[r2SCAN+rVV10] Ga(NMe2)3 adsorbed on hydroxylated bixbyite In2O3(111), with 3.4 bridging OH per nm², molecularly adsorbed at 0.56 per nm² (remark: a bond of the surface opens): closest bonding distance of adsorbate N to surface In = 2.32 Å, closest bonding distance of adsorbate Ga to surface O = 1.87 Å, largest change in d(Ga–N) from the free to the adsorbed molecule = 0.136 Å, largest change in d(C–N) from the free to the adsorbed molecule = 0.040 Å, largest change in d(C–H) from the free to the adsorbed molecule = -0.010 Å